| crystal | symmetry | functional | remark | result |
|---|---|---|---|---|
| zirconium cobalt rhodium silicide (ZrCoRhSi2) | I-4m2 | r2SCAN | - | plasma frequency 4.19 eV; rms Fermi velocity 5.13 ×10⁵ m/s; resistivity times mean free path 15.3 ×10⁻¹⁶ Ω m²; lowest plasma frequency 3.46 eV; highest plasma frequency 5.37 eV; resistivity times mean free path along best axis 9.78 ×10⁻¹⁶ Ω m² |
| rubidium promethium telluride (RbPmTe2) | R-3m | r2SCAN+rVV10 shifted to the HSE06 gap | - | refractive index at 589 nm (across c) 2.89; refractive index at 589 nm (along c) 2.58 |
| Bi8Ti4O21 | C2 | r2SCAN | - | mean Bader charge (Bi) 2.07 e; mean Bader charge (Ti) 2.31 e; mean Bader charge (O) -1.23 e |
| Ca3Au7Ga4 intermetallic | C2/m | r2SCAN | - | reflectance (450 nm) 61 %; reflectance (550 nm) 61 %; reflectance (633 nm) 65 %; reflectance (650 nm) 66 % |
| NiZnSn intermetallic | P4/nmm | r2SCAN | - | electrons per atom (filled shells, Ni 3d) 9.0; band centre from the Fermi level (filled shells, Ni 3d) -1.90 eV; electrons per atom (filled shells, Zn 3d) 10; band centre from the Fermi level (filled shells, Zn 3d) -7.49 eV; electrons per atom (filled shells, Sn 5s) 1.7; band centre from the Fermi level (filled shells, Sn 5s) -7.49 eV |
| Cu2MoSe4 | P-42m | r2SCAN+rVV10 | - | elastic constant (C11) 98.3 GPa; elastic constant (C12) 14.8 GPa; elastic constant (C13) 9.5 GPa; elastic constant (C33) 29.7 GPa; elastic constant (C44) 9.1 GPa; elastic constant (C66) 20.0 GPa |
| SrPd2Cu3 intermetallic | P6/mmm | r2SCAN | metallic, and in good metals electrons carry most of the heat | bulk over shear modulus 2.32; longitudinal sound speed 4.53 km/s; transverse sound speed 2.37 km/s; mean sound speed 2.65 km/s; Debye temperature 308 K; minimum lattice thermal conductivity 0.79 W/(m K) |
| CaCm2Te4 | P2/m | r2SCAN+rVV10 shifted to the HSE06 gap | - | calculated onset above band gap 0.68 eV; onset of direct absorption at 10 per μm 2.30 eV; direct absorption at 589 nm 2.0 per μm; efficiency of an ideal solar cell 0.5 μm thick by direct absorption 15.9 % |
| lanthanum rhodium iridium germanide (La2RhIrGe4) | Amm2 | r2SCAN | - | elastic constant (C44) 48.7 GPa; elastic constant (C55) 49.0 GPa; elastic constant (C66) 29.1 GPa |
| La2NiIn10 intermetallic | I4/mmm | r2SCAN | - | mean Bader basin volume (La) 27.4 Å³; mean Bader basin volume (Ni) 17.0 Å³; mean Bader basin volume (In) 26.6 Å³ |
| cesium vanadium bromide (Cs3V2Br9) | P63/mmc | r2SCAN+U+rVV10 | - | mean Bader charge (Cs) 0.85 e; mean Bader charge (V) 1.62 e; mean Bader charge (Br) -0.65 e |
| scandium cobalt arsenide (ScCo3As2) | C2/m | r2SCAN | - | mean Bader basin volume (Sc) 10.8 Å³; mean Bader basin volume (Co) 12.0 Å³; mean Bader basin volume (As) 17.2 Å³ |
| ZrHfCTe | P-6m2 | r2SCAN | - | states at Fermi level with spin-orbit coupling 0.20 per eV per atom |
| SnMo5O8 | P21/c | r2SCAN+U | - | mean Bader charge (Sn) 1.50 e; mean Bader charge (Mo) 1.66 e; mean Bader charge (O) -1.23 e |
| Sr5Bi3N | I4/mcm | r2SCAN + SOC | - | valence spin splitting 0.00 meV; valence spin splitting coefficient α 0.00 eV Å; conduction spin splitting 0.00 meV; conduction spin splitting coefficient α 0.00 eV Å |
| strontium vanadium fluoride (SrVF5) | C2/c | r2SCAN+U shifted to the HSE06 gap | - | refractive index at long wavelengths 1.45; electronic permittivity 2.10; refractive index at 589 nm 1.46; birefringence at long wavelengths 0.056; birefringence at 589 nm 0.060; Abbe number 72 |
| Zr2AuIn | I4/mmm | r2SCAN | - | field gradient Vzz (Zr) 2.69 ×10²¹ V/m²; field gradient's asymmetry (Zr) 0.05; quadrupole coupling size (Zr) 11.4 MHz; highest NQR line (Zr) 3.43 MHz; field gradient Vzz (In) -16.7 ×10²¹ V/m²; field gradient's asymmetry (In) 0.00 |
| Y3Cu2Ag4 | C2/m | r2SCAN | - | plasma frequency 4.40 eV; rms Fermi velocity 4.76 ×10⁵ m/s; resistivity times mean free path 13.3 ×10⁻¹⁶ Ω m²; lowest plasma frequency 3.05 eV; highest plasma frequency 5.17 eV; resistivity times mean free path along best axis 10.6 ×10⁻¹⁶ Ω m² |
| CaAu12 intermetallic | I4/mmm | r2SCAN | - | energy of formation -0.18 eV per atom |
| AgBSe2 | Pna21 | r2SCAN | - | volume 19.4 Å³ per atom |
| Nb3V2W2 | C2/m | r2SCAN | metallic, and in good metals electrons carry most of the heat | bulk over shear modulus 4.60; longitudinal sound speed 4.97 km/s; transverse sound speed 2.04 km/s; mean sound speed 2.31 km/s; Debye temperature 272 K; minimum lattice thermal conductivity 0.79 W/(m K) |
| iron rhodium silicide (Fe6RhSi) | P4/mmm | r2SCAN | - | mean Bader basin volume (Fe) 11.1 Å³; mean Bader basin volume (Rh) 16.1 Å³; mean Bader basin volume (Si) 14.1 Å³ |
| Rb2CaMnBr6 | R-3 | r2SCAN+U+rVV10 | - | hole mass (in the ab plane) 19 m_e; hole mass (along c) 9.0 m_e |
| RhGa12Al6 intermetallic | P-1 | r2SCAN | - | resistivity times mean free path along worst axis 21.2 ×10⁻¹⁶ Ω m² |